crystal & system & theory & remark & result \\
\hline
(110) surface of molybdenum with a 2×1 superstructure of oxygen in threefold hollows at half-monolayer coverage & Hf atom (bonded to 4 F, and to 2 O of the surface) of intact adsorbed HfF4, adsorption density 0.89 nm⁻² & r2SCAN ΔSCF on r2SCAN+rVV10 geometries & not checked against measurements; less sure for a transition metal in a compound & Hf 4f7/2 chemical shift from hafnium bonded to 4 F in the free HfF₄ molecule, vacuum-referenced by adding the adsorbate-free surface's work function -3.01 eV; hafnium 4f7/2 chemical shift (initial-state part, relative to hafnium bonded to 4 F in HfF₄ vapour, after adding the work function of the surface without adsorbates) -0.29 eV; screening contribution to the Hf 4f7/2 binding energy shift with respect to Hf bound to 4 F in gaseous HfF₄, with the work function of the adsorbate-free surface added -2.72 eV \\
amorphous InGaZnO₄ & O atom (bonded to 1 In and 2 Ga; 2.81 Å from the defect) at an O vacancy (charge +2; the missing O was bonded to 1 In, 2 Ga and 1 Zn; nearest metals In at 2.3 Å, Zn at 2.3 Å, Ga at 2.4 Å, Ga at 2.7 Å and Ga at 2.9 Å) & r2SCAN meta-GGA & such values missed their lab check; a learned potential made the glass; includes a lasting rearrangement of the glass & ¹⁷O NMR quadrupolar coupling parameter C_Q 5.05 MHz; quadrupolar asymmetry 0.69 \\